Simulation summary

a-Ga-Zn-O (cation ratio Ga:Zn = 1:1), Zn atom (bonded to 5 O; to 4 O without the defect; 2.44 Å from the defect) at interstitial H (charge -1; as a hydroxyl; nearest metals Ga at 2.2 Å, Ga at 2.4 Å, Zn at 2.4 Å, Zn at 2.6 Å and Zn at 2.7 Å) by r2SCAN meta-GGA (remark: not checked against measurements; a learned potential made the glass; metals trap two of the electrons, and in HSE06 such forms are almost never as stable as charge +1; includes a lasting rearrangement of the glass; without the cell's charged background, about 0.2 eV higher per unit of positive charge; with the core hole its sign may differ) → initial-state contribution to the Zn 1s binding energy shift from the average over Zn atoms in the defect-free film 0.00 eV, initial-state contribution to the Zn 1s binding energy shift, referenced to the same atom with no defect present -0.34 eV
RuAl (space group #221), unsupported 1.04-nm-thick nanosheet with (100) faces, made, 7 atomic layers, both faces Al-terminated, with 5.6 F atoms/nm² adsorbed in an ordered layer on the top face, 300 K, current along [011] by RPBE on rescaled r²SCAN geometries (remark: not checked against measurements) → conductance per unit width in the ballistic limit (Fermi energy shifted by -0.2 eV) 14.2 G₀/nm, conductance per unit width in the ballistic limit (Fermi energy shifted by -0.1 eV) 12.7 G₀/nm, conductance per unit width in the ballistic limit (Fermi energy shifted by +0.1 eV) 9.62 G₀/nm, conductance per unit width in the ballistic limit (Fermi energy shifted by +0.2 eV) 8.65 G₀/nm
BN (space group F-43m), Al on B's site at the coherent twin boundary on (111), a rotation twin, charge 0 by PBEsol on r²SCAN geometries (remark: not checked against measurements) → ΔE_seg (site adjacent to the fault plane, nearest position, negative = segregation favored) -0.107 eV, E_seg at the most stable site near the fault, negative for binding -0.202 eV
a-InGaZnO (In:Ga:Zn = 3:2:1), O atom (neighbours Ga at 1.92 Å (which has 4 O), In at 2.16 Å (5 O), In at 2.17 Å (6 O), In at 2.31 Å (5 O); 1.73 Å from the defect) at an O vacancy holding one H (charge -1; as H on metal; the missing O was bonded to 2 In and 2 Ga; nearest metals In at 2.0 Å, In at 2.3 Å, Ga at 2.3 Å, Ga at 2.3 Å and In at 2.9 Å) by r2SCAN meta-GGA (remark: not checked against measurements; a learned potential made the glass; it may ionize in a larger cell; metals trap two of the electrons, and in HSE06 such forms are almost never as stable as charge +1; without the cell's charged background, about 0.2 eV higher per unit of positive charge; with the core hole its sign may differ) → initial-state contribution to the O 1s binding energy shift from the average over O atoms in the defect-free film 0.14 eV, initial-state contribution to the O 1s binding energy shift, referenced to the same atom with no defect present -0.52 eV
amorphous SiO2 (densified), one He atom, at one cell's bottleneck, in a ring of 6 Si and 6 O atoms, centred 1.85 Å from the nearest atom of the undisturbed glass, closest contact He to O 2.13 Å by transition-state theory on r²SCAN+rVV10 (remark: not checked against measurements; the glass is a bond-switching model; uncertain by an order of magnitude or more; a real film may be far more permeable) → log_10 of the 25 °C dilute-gas permeability through that cell, expressed in mol s⁻¹ m⁻¹ Pa⁻¹ -25.8, log_10 of the 200 °C dilute-gas permeability through that cell, expressed in mol s⁻¹ m⁻¹ Pa⁻¹ -21.2, log_10 of the 400 °C dilute-gas permeability through that cell, expressed in mol s⁻¹ m⁻¹ Pa⁻¹ -18.9, log_10 of the 900 °C dilute-gas permeability through that cell, expressed in mol s⁻¹ m⁻¹ Pa⁻¹ -16.6
hydrogen-passivated Ge(100)-2×1 surface with one hydrogen atom on each dimer atom, etch step (*Ge)2(*GeH)GeH + HF(g) + HF(g) → (*Ge)2(*GeH)GeF + HF(g) + H2(g) (HF replacing H, with a second HF as the proton's relay), 1.28 nm² cell by transition-state theory on rev-vdW-DF2//r²SCAN+rVV10 (remark: r2SCAN+rVV10 missed its lab check on barriers) → log base 10 of the per-second reaction rate constant of the adsorbed species at 25 °C -1.5, log base 10 of the per-second reaction rate constant of the adsorbed species at 250 °C 4.5, log base 10 of the per-second reaction rate constant of the adsorbed species at 600 °C 7.7
gaseous CI, name: iodomethylidyne radical by ωB97M-V//ωB97X-D3(BJ) → change in cation energy upon geometry optimization from the neutral structure -0.19 eV, E(anion, optimized) − E(anion, neutral geometry) -0.24 eV
bixbyite In2O3 (space group #206), N_{i} center, in its lowest form at each charge by DD-r²SCAN (remark: not checked against measurements) → relaxation volume at charge +1, Fermi level at the top of the valence band 10.1 Å³, relaxation volume in charge state +1 with the Fermi level at the conduction band minimum 15.8 Å³